Calculated properties

At the transition-state theory on rev-vdW-DF2//r²SCAN+rVV10 level, the reaction 2 C8H17S* → C16H34S* + S* at a full inhibitor layer of 1-octanethiol (bound by OctSH → C8H17S* + ½ H2; 5.6 per nm²) on bare TiN(100) (1.78 nm² cell) (remark: r2SCAN+rVV10 missed its lab check on layers' densities and losses; a higher saddle may lie on the way; with estimated vibrations) shows a Arrhenius activation energy of the forward reaction (250 °C) of 1.82 eV, a log10 of the rate constant of the forward reaction in s⁻¹ (250 °C) of -4.0 and a log10 of the forward rate per site in s⁻¹, ignoring the reverse reaction (250 °C) of -4.0.
At the transition-state theory on optB88-vdW//r²SCAN+rVV10 level, the reaction C8H11O3Si* + H* → C8H12O3Si at a full inhibitor layer of trimethoxy(phenyl)silane (bound by SiPh(OMe)3 + H* → SiC8H11O2* + CH4O; 2.5 per nm²) on amorphous HfO$_2$ with 6.7×10¹⁴ OH/cm² (1.19 nm² cell) (remark: r2SCAN+rVV10 missed its lab check on layers' densities and losses; an unconfirmed saddle; one patch of a glass that a learned potential made; with estimated vibrations) shows a Arrhenius activation energy of the forward reaction (250 °C) of 1.11 eV, a log10 of the rate constant of the forward reaction in s⁻¹ (250 °C) of 2.3 and a log10 of the reverse rate constant in s⁻¹ (250 °C) of 8.2.
At the transition-state theory on rev-vdW-DF2//r²SCAN+rVV10 level, the reaction C4H9S* → C4H8 + SH* at a full inhibitor layer of butanethiol (bound by BuSH → C4H9S* + ½ H2; 5.6 per nm²) on bare copper(110) (1.08 nm² cell) (remark: r2SCAN+rVV10 missed its lab check on layers' densities and losses; other bonds change too; with estimated vibrations) shows a Arrhenius activation energy of the forward reaction (250 °C) of 1.50 eV and a log10 of the rate constant of the forward reaction in s⁻¹ (250 °C) of -0.9.
According to transition-state theory on rev-vdW-DF2//r²SCAN+rVV10, the reaction C8H20NSi* → CH2* + C7H18NSi* at a full inhibitor layer of butyl(dimethylamino)dimethylsilane (bound by SiMe2(nBu)(NMe2) → SiC8H20N* + ½ H2; 1.9 per nm²) on bare Ru(0001) (1.57 nm² cell) (remark: r2SCAN+rVV10 missed its lab check on layers' densities and losses; with estimated vibrations) has a Arrhenius activation energy of the forward reaction (250 °C) of 0.25 eV, a log10 of the rate constant of the forward reaction in s⁻¹ (250 °C) of 10.3 and a log10 of the forward rate per site in s⁻¹, ignoring the reverse reaction (250 °C) of 10.3.